Simulation summary

- intermetallic CaLa2Pd9 (space group #123): r²SCAN E_f -0.72 eV per atom
- Fe3Al4 (space group C2/m): r²SCAN E_f -0.25 eV per atom
- intermetallic SrMg2Pt (space group #63): r²SCAN E_f -0.64 eV per atom
- Ru2ZnSi (ruthenium zinc silicide) (space group #225): r²SCAN E_f -0.37 eV per atom
- Ba2Sc2O5 (barium scandium oxide) (space group #62): r²SCAN E_f -3.41 eV per atom
- intermetallic HfFePt2 (space group #123): r²SCAN E_f -0.81 eV per atom
- kappa-Zr9Mo4P: r²SCAN E_f -0.29 eV per atom
- Mg2AgBi (space group P4/mmm): r²SCAN E_f -0.11 eV per atom
- LuB6O9(OH)3 (space group #161): r²SCAN E_f -2.47 eV per atom
- ordered Rb2.5Na0.5As (space group #194): r2SCAN+rVV10 E_f -0.41 eV per atom
- Fe14AlSi (iron aluminum silicide) (space group #123): r²SCAN E_f -0.11 eV per atom
- RbLiTcCl6 (space group P-31c): r2SCAN+rVV10 E_f -1.60 eV per atom
- intermetallic HfCrAl (space group #38): r²SCAN E_f -0.25 eV per atom
- PbPtH2F8 (space group #12): r2SCAN+rVV10 E_f -1.83 eV per atom
- FrIn3Cl8 (francium indium chloride) (space group #164): r2SCAN+rVV10 E_f -1.44 eV per atom
- Pb5MgTi2Nb2O15 (space group Cm): r²SCAN E_f -2.40 eV per atom